Crystal; Space group; System; Theory; Remark; Computed largest gap near EF [eV]; Computed energy gap between occupied and unoccupied states [eV]; net magnetic moment of the simulation cell (spin only) [Bohr magnetons]; Largest local spin magnetic moment μ_spin [Bohr magnetons]
Ag2MnI4; P-42m; copper at the manganese position (Cu_Mn), 1 in every 4 substituted; DD-RSH-CAM; doubtful; 2.795; 2.795; 14; 4.637